{"formula": "MgZnO2 (Pmc21) with Al replacing 12.5% of the Zn atoms, i.e. 2.6×10²¹ Al atoms per cm³", "case": "ordered alloy, periodic array of neutral dopants, at the undoped r2SCAN lattice, no spin-orbit coupling", "xc": "TASK on r2SCAN geometries", "remark": "not checked against measurements", "scattering potential of the dopant for conduction electrons (product of cell volume and r.m.s. matrix element, wave vector change 0.96 Å⁻¹, 1.88 eV from the band edge) [eV Å³]": 30}
{"formula": "β-Ga2O3 (C2/m) with As on 1.67% of the Ga sites (6.3×10²⁰ cm⁻³)", "case": "periodic array of neutral dopants, site beside 6 O, at the undoped r2SCAN lattice, site symmetry m, no spin-orbit coupling", "xc": "LAK on r2SCAN geometries", "remark": "not checked against measurements; another form is close in energy, and other methods may prefer it", "scattering potential of the dopant for conduction electrons (product of cell volume and r.m.s. matrix element, wave vector change 0.56 Å⁻¹, 0.92 eV from the band edge) [eV Å³]": 120}
{"formula": "InGaZnO4 (R3m) containing 3.1×10²¹ cm⁻³ of Ti_Zn defects (25% of Zn sites)", "case": "crystal with Ga and Zn in separate layers, periodic array of neutral dopants, at the undoped r2SCAN lattice, site symmetry m, no spin-orbit coupling", "xc": "HSE06 on r2SCAN geometries", "remark": "not checked against measurements; another form is close in energy, and other methods may prefer it", "scattering potential of the dopant for conduction electrons (product of cell volume and r.m.s. matrix element, wave vector change 1.12 Å⁻¹, 2.69 eV from the band edge) [eV Å³]": 11}
{"formula": "GaAs (space group F-43m) doped with 3.4×10²⁰ cm⁻³ Tl occupying 1.56% of the Ga sublattice", "case": "periodic array of neutral dopants, at the undoped r2SCAN lattice, no spin-orbit coupling", "xc": "TASK on r2SCAN geometries", "remark": "not checked against measurements", "scattering potential of the dopant for conduction electrons (product of cell volume and r.m.s. matrix element, wave vector change 0.96 Å⁻¹, 0.43 eV from the band edge) [eV Å³]": 21}
{"formula": "GaN in the P63mc structure containing 6.1×10²⁰ hafnium impurities per cubic centimeter on 1.39% of the gallium lattice positions", "case": "periodic array of neutral dopants, at the undoped r2SCAN lattice, no spin-orbit coupling", "xc": "LAK on r2SCAN geometries", "remark": "not checked against measurements", "scattering potential of the dopant for conduction electrons (product of cell volume and r.m.s. matrix element, wave vector change 0.40 Å⁻¹, 0.65 eV from the band edge) [eV Å³]": 52}
{"formula": "InGaZnO4 (R3m) with Si on 4% of the Ga sites (4.9×10²⁰ cm⁻³)", "case": "crystal with Ga and Zn in separate layers, periodic array of neutral dopants, at the undoped r2SCAN lattice, no spin-orbit coupling", "xc": "r2SCAN", "remark": "not checked against measurements", "scattering potential of the dopant for conduction electrons (product of cell volume and r.m.s. matrix element, wave vector change 0.50 Å⁻¹, 0.80 eV from the band edge) [eV Å³]": 24}
{"formula": "sulfur-doped c-BN (F-43m) (S on 6.25% of N sites, 5.3×10²¹ S atoms per cm³)", "case": "periodic array of neutral dopants, at the undoped r2SCAN lattice, no spin-orbit coupling", "xc": "LAK on r2SCAN geometries", "remark": "not checked against measurements", "scattering potential of the dopant for conduction electrons (product of cell volume and r.m.s. matrix element, wave vector change 1.74 Å⁻¹, 0.00 eV from the band edge) [eV Å³]": 14}
{"formula": "rhombohedral (R3m) InGaZnO4 in which 4% of the In is replaced by Ti ([Ti] = 4.9×10²⁰ cm⁻³)", "case": "crystal with Ga and Zn in separate layers, periodic array of neutral dopants, at the undoped r2SCAN lattice, no spin-orbit coupling", "xc": "LAK on r2SCAN geometries", "remark": "not checked against measurements", "scattering potential of the dopant for conduction electrons (product of cell volume and r.m.s. matrix element, wave vector change 0.50 Å⁻¹, 0.80 eV from the band edge) [eV Å³]": 17}
{"formula": "InAs (space group F-43m) doped with 2.8×10²⁰ cm⁻³ Tl occupying 1.56% of the In sublattice", "case": "periodic array of neutral dopants, at the undoped r2SCAN+rVV10 lattice, no spin-orbit coupling", "xc": "LAK on r2SCAN geometries", "remark": "not checked against measurements", "scattering potential of the dopant for conduction electrons (product of cell volume and r.m.s. matrix element, wave vector change 0.45 Å⁻¹, 1.25 eV from the band edge) [eV Å³]": 80}
{"formula": "InSb (space group F-43m) doped with 4.5×10²⁰ cm⁻³ Ga occupying 3.12% of the In sublattice", "case": "periodic array of neutral dopants, at the undoped r2SCAN+rVV10 lattice, no spin-orbit coupling", "xc": "LAK on r2SCAN geometries", "remark": "not checked against measurements", "scattering potential of the dopant for conduction electrons (product of cell volume and r.m.s. matrix element, wave vector change 0.83 Å⁻¹, 0.74 eV from the band edge) [eV Å³]": 91}
{"formula": "2H-stacked WSe2 (P63/mmc) in which molybdenum substitutes for 4.17% of the tungsten atoms (impurity density 6.7×10²⁰ cm⁻³)", "case": "bulk layered crystal, periodic array of neutral dopants, at the undoped r2SCAN+rVV10 lattice, no spin-orbit coupling", "xc": "HSE06 on r2SCAN+rVV10 geometries", "remark": "not checked against measurements", "scattering potential of the dopant for conduction electrons (product of cell volume and r.m.s. matrix element, wave vector change 0.64 Å⁻¹, 0.01 eV from the band edge) [eV Å³]": 9}
{"formula": "Ce-substituted α-Ga2O3 (R-3c) ([Ce] = 2.6×10²¹ cm⁻³, 6.25% of Ga sites)", "case": "periodic array of neutral dopants, at the undoped r2SCAN lattice, no spin-orbit coupling", "xc": "HSE06 on r2SCAN geometries", "remark": "not checked against measurements", "scattering potential of the dopant for conduction electrons (product of cell volume and r.m.s. matrix element, wave vector change 0.86 Å⁻¹, 1.91 eV from the band edge) [eV Å³]": 32}
{"formula": "diamond (Fd-3m) with Sn on 1.56% of the C sites (2.8×10²¹ cm⁻³)", "case": "periodic array of neutral dopants, at the undoped r2SCAN lattice, no spin-orbit coupling", "xc": "TASK on r2SCAN geometries", "remark": "not checked against measurements", "scattering potential of the dopant for conduction electrons (product of cell volume and r.m.s. matrix element, wave vector change 0.88 Å⁻¹, 0.00 eV from the band edge) [eV Å³]": 24}